{"compound": "amorphous SiOₓ with x = 1.75 (modelled as Si40O70)", "system": "reaction Si-Si + H2 → Si-H + H-Si of one molecule with one Si-Si bond, at one 2.35 Å bond picked as typical, with the attacked Si bonded to 3 O and 1 Si, and the leaving Si to 3 O and 1 Si at angles of 105°, 112° and 116° to the bond", "method": "transition-state theory on r2SCAN+rVV10", "remark": "not checked against measurements; the glass is a bond-switching model; other bonds change too; no tunnelling or back reaction", "base-10 logarithm of the ZPE-inclusive rate prefactor in s⁻¹ at 900 °C": 9.5}